Computed values

- gas-phase abstraction Mo(PhMe)2 + CH3 → Mo(cyclo[C(CH2)CHCHCHCHCH])(PhMe) + CH4: r2SCAN-D4//ωB97X-D3(BJ) (remark: the same calculation in ωB97M-V missed its lab check on activation energies) 298 K activation enthalpy for the doublet channel measured from the separated-reactant asymptote 33.9 kJ/mol
- ligand-exchange pathway from ZnCl2 + SiH2I2 to ZnClI + SiH2ClI in the gas phase: CCSD(T)//ωB97X-D3(BJ) (remark: not checked against measurements; its basis overbinds saddles with such heavy atoms, so the barrier is probably too low) ΔH‡ (298 K, singlet path, vs. separated reactants) 37.9 kJ/mol
- the gas-phase oxygen transfer Ru(CH3)Cp(CO) + N2O → RuO(CH3)Cp(CO) + N2: r2SCAN-D4//ωB97X-D3(BJ) (remark: the same calculation in ωB97M-V missed its lab check on activation energies; spin-contaminated; a far lower saddle may exist) ΔH‡ (298 K, singlet path, vs. separated reactants) 17.6 kJ/mol
- gas-phase addition RuO4 + SiCl(CH3)3 → RuO3(Si(CH3)3(O))Cl: r2SCAN-D4//ωB97X-D3(BJ) (remark: not checked against measurements) ΔH‡ (298 K, singlet path, vs. separated reactants) 126.0 kJ/mol